amorphous HfO2 with 6.7 OH/nm², reaction O-H* + MoCl5 → O-MoCl4* + HCl at a full inhibitor layer of bis(dimethylamino)dimethylsilane (bound by SiMe2(NMe2)2 + H* → SiC4H12N* + C2H7N; 1.7 per nm²), less one molecule per cell,, 1.19 nm² surface unit cell / rev-vdW-DF2//r²SCAN+rVV10 (remark: not checked against measurements; an unconfirmed saddle; one patch of a glass that a learned potential made) / saddle-point energy relative to the isolated reactants -1.18 eV / E_TS(inhibited) − E_TS(uninhibited), each at its best site 0.46 eV
bare Ru(0001), reaction MoO2(acac)2 → C10H13MoO6* + H* (by C-H scission; MoO2(acac)2 = bis(acetylacetonato)dioxomolybdenum), 1.57 nm² cell / optB88-vdW//r²SCAN+rVV10 (remark: r2SCAN+rVV10 missed its lab check on barriers; a structure isn't fully relaxed) / saddle-point energy relative to the isolated reactants -2.92 eV
tungsten (110) surface with an ordered (2×1) oxygen adlayer in three-fold hollows at half-monolayer coverage, reaction Mo(CO)6 → Mo(CO)5* + CO*, 1.13 nm² surface unit cell / optB88-vdW//r²SCAN+rVV10 (remark: r2SCAN+rVV10 missed its lab check on barriers) / saddle-point energy relative to the isolated reactants -0.45 eV
methylated amorphous SiO2 (a model of SiOCH), with 2.8 Si-CH3 and 1.4 OH per nm², reaction O-H* + AlHMe2 → O-AlHMe* + CH4 (AlHMe2 = hydridodimethylaluminium) at a full inhibitor layer of (dimethylamino)trimethylsilane (bound by SiMe3(NMe2) + H* → SiC3H9* + C2H7N; 0.7 per nm²), 1.45 nm² cell / optB88-vdW//r²SCAN+rVV10 (remark: not checked against measurements; one patch of a glass that a learned potential made; the slab may have a lower form) / saddle-point energy relative to the isolated reactants 0.57 eV / surface reaction barrier starting from the adsorbed state 1.49 eV / E_TS(inhibited) − E_TS(uninhibited), each at its best site 1.19 eV / ΔE_rxn (separated reactants → adsorbed products) -1.63 eV / overall reaction energy, separated reactants to separated products -1.23 eV
TiN (100), bare, reaction NiCp2 → C10H9Ni* + H* (by C-H scission, with the H going to the surface's N; NiCp2 = bis(cyclopentadienyl)nickel), 1.16 nm² surface unit cell / r²SCAN+rVV10 (remark: this method missed its lab check on barriers; a higher saddle may lie on the way; a lower path may exist) / saddle-point energy relative to the isolated reactants -0.45 eV
bare Cu(111), reaction [C4H3S]* + HfCp(NMe2)3 → NMe2* + [C4H3S]Hf(C5H5)(NMe2)2* (HfCp(NMe2)3 = (cyclopentadienyl)tris(dimethylamido)hafnium) at a full inhibitor layer of thiophene (bound by thiophene → C4H3S* + ½ H2; 4.7 per nm²), less one molecule per cell,, 1.48 nm² cell / r²SCAN+rVV10 (remark: not checked against measurements; from a constrained structure, not a true saddle) / saddle-point energy relative to the isolated reactants 1.74 eV / surface reaction barrier starting from the adsorbed state 2.58 eV